Q: What does DFT-HSE06 give for Hf5Te4 [I4/m]?
A: The density of states within about 0.4 eV of the Fermi level is 0.473 states/eV per atom.

Task: estimate the MVS result for YCaB₂O₆ [R-3].
Answer: density of states within about 0.4 eV of the Fermi level 0.511 states/eV per atom

Q: What does DFT-PBEsol give for a neutral Ni-on-Co antisite (Ni_Co) in NiCo₄Nb [F-43m] (24 atoms/cell)?
A: The density of states within about 0.4 eV of the Fermi level is 1.443 states/eV per atom, the spin polarisation near the Fermi level is -52.73 %, the net spin moment of the cell is 14.51 μB and the largest spin moment on one atom is 1.014 μB.

Task: estimate the vdW-DF2 result for La8Ge5Sn [I-4].
Answer: density of states within about 0.4 eV of the Fermi level 0.584 states/eV per atom